reaction Ru(C6H6)(chd)* → Ru(chd)* + C6H6* on Ru(10-15) precovered with 11.8 H per nm², 1.69 nm² cell, chd: 1,3-cyclohexadiene by harmonic transition-state theory on RPBE//rev-vdW-DF2 (remark: may be too fast, as any rise to the separated fragments isn't counted) -> log10 of the reactive sticking coefficient at 300 °C, neglecting site blocking by the layer -11.7
*CH3CH(CH3)OH → *CH3CH(CH3)O + *H on N(CH3)2*-precovered Mo(110), 4.5 N(CH3)2* nm⁻², surface cell area 1.12 nm² by harmonic transition-state theory on RPBE//rev-vdW-DF2 (remark: the layer rearranges into a higher form than its reference, and a lower one may exist; any barrier to entering the layer is left out; may be too fast, as any rise to the separated fragments isn't counted) -> log10 of the reactive sticking coefficient at 300 °C, neglecting site blocking by the layer -20.0